orthorhombic Cu2O5S [Pnnm]
functional: r2SCAN+U
occupation n_3d per Cu atom: 9.2
occupied Cu 3d band centre relative to the VBM: -3.35 eV
occupation n_3p per S atom: 1.2
occupied S 3p band centre relative to the VBM: -7.79 eV
occupation n_2p per O atom: 5.0
occupied O 2p band centre relative to the VBM: -4.16 eV

rhombohedral Ga2CoMn3V2 [R3m]
functional: DFT-r2SCAN
occupation n_3d per V atom: 3.9
EF-referenced center of mass of the occupied V 3d partial DOS: -2.24 eV
occupation n_3d per Mn atom: 5.7
EF-referenced center of mass of the occupied Mn 3d partial DOS: -2.91 eV
occupation n_3d per Co atom: 7.8
EF-referenced center of mass of the occupied Co 3d partial DOS: -2.55 eV

hexagonal SnCuLa [P63/mmc]
functional: DFT-r2SCAN
occupation n_5s per Sn atom: 1.4
EF-referenced center of mass of the occupied Sn 5s partial DOS: -7.57 eV
occupation n_5p per Sn atom: 3.3
EF-referenced center of mass of the occupied Sn 5p partial DOS: -2.07 eV

cubic GaCuMgY [F-43m]
functional: DFT-r2SCAN
occupation n_4d per Y atom: 2.6
EF-referenced center of mass of the occupied Y 4d partial DOS: -2.38 eV
occupation n_3d per Cu atom: 9.8
EF-referenced center of mass of the occupied Cu 3d partial DOS: -3.07 eV
occupation n_4s per Ga atom: 1.3
EF-referenced center of mass of the occupied Ga 4s partial DOS: -6.61 eV

pyrochlore Hf2La2O7 [Fd-3m]
functional: DFT-r2SCAN
occupation n_5d per La atom: 1.1
occupied La 5d band centre relative to the VBM: -2.39 eV
occupation n_4f per La atom: 0.2
occupied La 4f band centre relative to the VBM: -1.38 eV
occupation n_5d per Hf atom: 1.7
occupied Hf 5d band centre relative to the VBM: -2.73 eV

ZrGe2O6 [C2/c]
functional: DFT-r2SCAN
occupation n_4d per Zr atom: 1.7
occupied Zr 4d band centre relative to the VBM: -2.85 eV
occupation n_4s per Ge atom: 0.5
occupied Ge 4s band centre relative to the VBM: -7.02 eV
occupation n_4p per Ge atom: 0.9
occupied Ge 4p band centre relative to the VBM: -3.75 eV

orthorhombic Pd4La3As4 [Immm]
functional: DFT-r2SCAN
occupation n_4s per As atom: 1.5
EF-referenced center of mass of the occupied As 4s partial DOS: -11.53 eV
occupation n_4p per As atom: 3.6
EF-referenced center of mass of the occupied As 4p partial DOS: -3.61 eV

orthorhombic CoNbZr [Fddd]
functional: DFT-r2SCAN
occupation n_4d per Zr atom: 3.2
EF-referenced center of mass of the occupied Zr 4d partial DOS: -1.94 eV
occupation n_4d per Nb atom: 4.3
EF-referenced center of mass of the occupied Nb 4d partial DOS: -1.90 eV
occupation n_3d per Co atom: 7.9
EF-referenced center of mass of the occupied Co 3d partial DOS: -1.98 eV

ThIr2Zn2 [P4/mmm]
functional: DFT-r2SCAN
occupation n_3d per Zn atom: 10
EF-referenced center of mass of the occupied Zn 3d partial DOS: -7.51 eV

Sc3AuAl3Ge2 [P-62m]
functional: DFT-r2SCAN
occupation n_3d per Sc atom: 1.9
EF-referenced center of mass of the occupied Sc 3d partial DOS: -2.32 eV
occupation n_5d per Au atom: 9.5
EF-referenced center of mass of the occupied Au 5d partial DOS: -6.69 eV
occupation n_3p per Al atom: 2.4
EF-referenced center of mass of the occupied Al 3p partial DOS: -4.33 eV

Mg2Rh2B [Cmmm]
functional: DFT-r2SCAN
occupation n_4d per Rh atom: 8.5
EF-referenced center of mass of the occupied Rh 4d partial DOS: -3.00 eV
occupation n_2p per B atom: 2.6
EF-referenced center of mass of the occupied B 2p partial DOS: -4.56 eV

orthorhombic YSe3 [Cmcm]
functional: r2SCAN+rVV10
occupation n_4d per Y atom: 1.9
occupation n_4p per Se atom: 4.3
EF-referenced center of mass of the occupied Se 4p partial DOS: -2.88 eV

tetragonal Ir4ZrY2Ge3 [P-4m2]
functional: DFT-r2SCAN
occupation n_4d per Y atom: 1.9
EF-referenced center of mass of the occupied Y 4d partial DOS: -2.78 eV
occupation n_4d per Zr atom: 3.0
EF-referenced center of mass of the occupied Zr 4d partial DOS: -2.94 eV
occupation n_5d per Ir atom: 8.1
EF-referenced center of mass of the occupied Ir 5d partial DOS: -3.10 eV

cubic Ni2W3N [P4132]
functional: DFT-r2SCAN
occupation n_5d per W atom: 4.8
EF-referenced center of mass of the occupied W 5d partial DOS: -3.33 eV
occupation n_3d per Ni atom: 8.8
EF-referenced center of mass of the occupied Ni 3d partial DOS: -2.05 eV
occupation n_2p per N atom: 4.0
EF-referenced center of mass of the occupied N 2p partial DOS: -7.32 eV

trigonal Ni8Sc3Y [P3m1]
functional: DFT-r2SCAN
occupation n_4d per Y atom: 2.5
EF-referenced center of mass of the occupied Y 4d partial DOS: -2.62 eV
occupation n_3d per Sc atom: 1.9
EF-referenced center of mass of the occupied Sc 3d partial DOS: -2.26 eV
occupation n_3d per Ni atom: 8.9
EF-referenced center of mass of the occupied Ni 3d partial DOS: -2.00 eV

tetragonal Ga2NiHf [I4mm]
functional: DFT-r2SCAN
occupation n_5d per Hf atom: 3.1
EF-referenced center of mass of the occupied Hf 5d partial DOS: -3.03 eV
occupation n_3d per Ni atom: 8.8
EF-referenced center of mass of the occupied Ni 3d partial DOS: -2.64 eV
occupation n_4s per Ga atom: 1.0
EF-referenced center of mass of the occupied Ga 4s partial DOS: -7.51 eV

tetragonal Pb6BAs5O20 [P-4]
functional: DFT-r2SCAN
occupation n_6s per Pb atom: 1.9
occupied Pb 6s band centre relative to the VBM: -5.08 eV
occupation n_6p per Pb atom: 0.8
occupied Pb 6p band centre relative to the VBM: -3.18 eV
occupation n_2p per B atom: 1.0
occupied B 2p band centre relative to the VBM: -6.67 eV

triclinic Ag2PTeSe4 [P1]
functional: r2SCAN+rVV10
occupation n_4d per Ag atom: 9.8
EF-referenced center of mass of the occupied Ag 4d partial DOS: -3.82 eV
occupation n_3p per P atom: 3.0
occupation n_5s per Te atom: 1.9
EF-referenced center of mass of the occupied Te 5s partial DOS: -11.85 eV
occupation n_5p per Te atom: 3.6

monoclinic SnZnTlBr5 [C2/c]
functional: r2SCAN+rVV10
occupation n_6s per Tl atom: 2.0
occupied Tl 6s band centre relative to the VBM: -4.12 eV
occupation n_6p per Tl atom: 0.8
occupation n_3d per Zn atom: 10
occupied Zn 3d band centre relative to the VBM: -6.58 eV
occupation n_5s per Sn atom: 2.0

K3La3ZrSe8 [R-3m]
functional: r2SCAN+rVV10
occupation n_3p per K atom: 6.0
occupied K 3p band centre relative to the VBM: -12.88 eV
occupation n_5d per La atom: 1.7
occupation n_4f per La atom: 0.2
occupied La 4f band centre relative to the VBM: -0.75 eV
occupation n_4d per Zr atom: 2.5

hexagonal Al12Pd7La2 [P-6]
functional: DFT-r2SCAN
occupation n_3p per Al atom: 2.1
EF-referenced center of mass of the occupied Al 3p partial DOS: -3.54 eV

Ba2PtSi3 [Fmmm]
functional: DFT-r2SCAN
occupation n_5p per Ba atom: 6.0
EF-referenced center of mass of the occupied Ba 5p partial DOS: -13.45 eV
occupation n_5d per Pt atom: 9.2
EF-referenced center of mass of the occupied Pt 5d partial DOS: -3.29 eV
occupation n_3p per Si atom: 3.3
EF-referenced center of mass of the occupied Si 3p partial DOS: -2.75 eV

cubic PtYBa2O6 [Fm-3m]
functional: DFT-r2SCAN
occupation n_2p per O atom: 5.0
EF-referenced center of mass of the occupied O 2p partial DOS: -2.57 eV

monoclinic Fe2Ba2As2N [C2/m]
functional: DFT-r2SCAN
occupation n_5p per Ba atom: 6.0
occupied Ba 5p band centre relative to the VBM: -13.27 eV
occupation n_3d per Fe atom: 6.5
occupied Fe 3d band centre relative to the VBM: -2.99 eV
occupation n_4s per As atom: 1.8
occupied As 4s band centre relative to the VBM: -10.50 eV

tetragonal PtRhNi2Ge2 [P4mm]
functional: DFT-r2SCAN
occupation n_4s per Ge atom: 1.4
EF-referenced center of mass of the occupied Ge 4s partial DOS: -9.89 eV
occupation n_4p per Ge atom: 2.9
EF-referenced center of mass of the occupied Ge 4p partial DOS: -4.58 eV

Na3LaBi2S6 [C2/m]
functional: DFT-r2SCAN
occupation n_5d per La atom: 1.7
occupation n_4f per La atom: 0.2
occupied La 4f band centre relative to the VBM: -1.15 eV
occupation n_6s per Bi atom: 2.0
occupied Bi 6s band centre relative to the VBM: -9.52 eV
occupation n_6p per Bi atom: 2.1

monoclinic In2GeI8 [C2/m]
functional: r2SCAN+rVV10
occupation n_5s per In atom: 1.1
occupied In 5s band centre relative to the VBM: -6.04 eV
occupation n_5p per In atom: 1.6
occupation n_4s per Ge atom: 2.0
occupied Ge 4s band centre relative to the VBM: -6.37 eV
occupation n_4p per Ge atom: 1.8

C5H12ClNO2 [P21]
functional: r2SCAN+rVV10
occupation n_2p per C atom: 2.8
occupied C 2p band centre relative to the VBM: -3.88 eV
occupation n_1s per H atom: 0.6
occupied H 1s band centre relative to the VBM: -4.76 eV
occupation n_2p per O atom: 4.6
occupied O 2p band centre relative to the VBM: -3.37 eV

UNi2B2C [I4/mmm]
functional: DFT-r2SCAN
occupation n_2p per B atom: 2.5
EF-referenced center of mass of the occupied B 2p partial DOS: -4.60 eV
occupation n_2p per C atom: 3.1
EF-referenced center of mass of the occupied C 2p partial DOS: -4.96 eV

monoclinic Pd2Ni2TiZrHfAs4 [Pm]
functional: DFT-r2SCAN
occupation n_5d per Hf atom: 3.0
EF-referenced center of mass of the occupied Hf 5d partial DOS: -3.34 eV
occupation n_4d per Zr atom: 3.2
EF-referenced center of mass of the occupied Zr 4d partial DOS: -3.05 eV
occupation n_3d per Ti atom: 2.9
EF-referenced center of mass of the occupied Ti 3d partial DOS: -2.35 eV

triclinic C20H36NiS8 [P-1]
functional: r2SCAN+rVV10
occupation n_3d per Ni atom: 8.7
occupied Ni 3d band centre relative to the VBM: -2.18 eV
occupation n_2p per C atom: 3.2
occupation n_1s per H atom: 0.7
occupied H 1s band centre relative to the VBM: -5.86 eV
occupation n_3p per S atom: 4.1

tetragonal Ga6ScLa [P4/mmm]
functional: DFT-r2SCAN
occupation n_5d per La atom: 2.6
EF-referenced center of mass of the occupied La 5d partial DOS: -2.59 eV
occupation n_4f per La atom: 0.2
EF-referenced center of mass of the occupied La 4f partial DOS: -1.38 eV
occupation n_3d per Sc atom: 2.0
EF-referenced center of mass of the occupied Sc 3d partial DOS: -1.98 eV